Calculated properties

formula, case, theory, remark, ⁶⁷Zn quadrupolar coupling constant C_Q [MHz], quadrupolar asymmetry
low-density amorphous InGaZnO₄ (4.75 g/cm³), "Zn atom (bonded to 4 O at 1.89 to 2.32 Å), defect-free quenched configuration #3", DFT-r2SCAN, such values missed their lab check; a learned potential made the glass, 37.6, 0.72